Within r2SCAN, the complex formed by a boron atom occupying a carbon lattice site and the fluorine interstitial in 4H-SiC (minimum-energy configuration at every charge state) (remark: not checked against measurements) is found to have a lowest principal value of the elastic dipole (positive if it expands the crystal) (charge +2, Fermi level at the valence band top) of 5.8 eV, a middle principal value of the elastic dipole (positive if it expands the crystal) (charge +2, Fermi level at the valence band top) of 22.6 eV and a highest principal value of the elastic dipole (positive if it expands the crystal) (charge +2, Fermi level at the valence band top) of 29.6 eV. The complex formed by an aluminum atom occupying a hafnium lattice site and a nitrogen atom occupying an oxygen lattice site in monoclinic HfO<sub>2</sub> (#14) (minimum-energy configuration at every charge state) was studied in HSE06 (remark: not checked against measurements), where its lowest principal value of the elastic dipole (positive if it expands the crystal) (charge +2, Fermi level at the valence band top) equals -7.1 eV, its middle principal value of the elastic dipole (positive if it expands the crystal) (charge +2, Fermi level at the valence band top) equals 1.5 eV and its highest principal value of the elastic dipole (positive if it expands the crystal) (charge +2, Fermi level at the valence band top) equals 3.6 eV.